Sn3Ga16Zn5SbAs23(10-1) in P1 by r²SCAN -> E_surf 0.84 J/m2
ordered Ge0.125Si0.875C in R3m by r²SCAN -> ΔE_f -0.14 eV/atom
BaCe4O6 in Cmcm by PBEsol (remark: the magnetic order is undecided) -> site magnetic moment (max.) 0.26 Bohr magnetons, saturation magnetic polarisation J_s 0.00 T, modulus of the electron spin polarization P(E_F) 0.00 %, magnetic energy difference ΔE = E_other − E_FM (lowest-energy other order) -1 meV per magnetic atom
CuBiF8 in P-1, no spin by HSE06+D3 -> theoretical minimum vertical gap between the valence and conduction bands 3.09 eV, D_calc 4.99 g cm⁻³
NbMgTl3K8O3F12 in I4mm by r²SCAN -> ΔE_f -2.76 eV/atom
RuTc2V2Ti in Cmmm by r²SCAN -> average vacancy-set energy 3.02 eV
Ga2Ta2ZrC2 in P6_3/mmc by r²SCAN -> shear modulus μ 106 GPa, Young modulus 264 GPa
triclinic copper tungstate in P-1 by r²SCAN+U -> ΔE_f -1.74 eV/atom; vs measured: formation enthalpy = -1105 kJ/mol (298 K)